DFT results

* NiPdIn2 [P4/mmm, No. 123], sheared by +6.75% between the [001] and [100] axes: HSE theoretical electronic band gap 0.00 eV
* Mg2SnGeN4 [I-4]: DFT-LDA hole effective mass (harmonic mean over directions) 0.591 m_0
* CuCo2Ti2 [Immm, No. 71]: PET-OMat-S (machine-learned potential) arithmetic mean of the Voigt and Reuss shear moduli 40.17 GPa, aggregate Young's modulus Y (VRH) 110.9 GPa, polycrystalline Poisson's ratio ν (Hill average) 0.380, polycrystalline longitudinal sound velocity 5.503 km s⁻¹, transverse acoustic velocity vT in polycrystalline form 2.417 km s⁻¹, Debye temperature from elastic constants 342.2 K
* AgAlO2 [Pna21], -1.2% biaxial strain in the (001) plane: GGA-PBEsol lowest zone-center optical phonon frequency (negative if imaginary) 48.93 cm^-1